Within harmonic transition-state theory on optB88-vdW//rev-vdW-DF2, RuCl₂(CO)₃(a) + Si(CH₃)₃(a) → RuCl(CO)₃(a) + SiCl(CH₃)₃(a) on a Ru(0001) surface (remark: the same calculation in rev-vdW-DF2 missed its lab check on barriers; a ligand is bound by another atom than usual; an earlier saddle may be higher) is found to have a common logarithm of the rate constant of the back reaction in s⁻¹ per site, at 300 °C and unit coverages of 1.7.